DFT results

| formula | space group | theory | colour parameter L* | CIELAB red-green coordinate a* | CIELAB b* | CIELAB chroma C* |
|---|---|---|---|---|---|---|
| Sc3As2 | Pnma | DFT (r2SCAN) | 66 | -2 | -6 | 6 |
| LaScZrIr2 | I-4m2 | DFT (r2SCAN) | 75 | 0.00 | 2 | 2 |
| La4InAl3 | R-3m | DFT (r2SCAN) | 81 | -1 | -7 | 7 |
| YSc5Ag4 | P4/mmm | DFT (r2SCAN) | 73 | 4 | 4 | 6 |
| HfZr2Ni4P4 | Pm | DFT (r2SCAN) | 76 | -2 | 3 | 4 |
| CuZnGa3 | P-1 | DFT (r2SCAN) | 75 | -2 | -8 | 8 |
| Ga3Al7 | C2/m | DFT (r2SCAN) | 97 | 0.00 | -1 | 1 |
| Sc4RhGa3 | Pmm2 | DFT (r2SCAN) | 75 | 5 | 5 | 7 |
| Zr5O2N | C2/c | DFT (r2SCAN) | 75 | -1 | 5 | 5 |
| Dy2Al | Pnma | DFT (r2SCAN) | 78 | -2 | 4 | 5 |
| W6Ni6C | Fd-3m | DFT (r2SCAN) | 82 | 1 | 5 | 5 |
| V4GeC2As | P-6m2 | DFT (r2SCAN) | 77 | -1 | 7 | 7 |